Computed values

formula & symmetry & case & method & distance from the Cr atom to its nearest neighbour, O (charge +4) [Å] & distance from the Cr atom to its nearest neighbour, O (charge +3) [Å] & distance from the Cr atom to its nearest neighbour, O (charge +2) [Å] & distance from the Cr atom to its nearest neighbour, O (charge +1) [Å] \\
\hline
YAG (YAG) & Ia$\bar{3}$d & interstitial chromium & HSE06 & 1.74 & 1.81 & 1.88 & 1.91 \\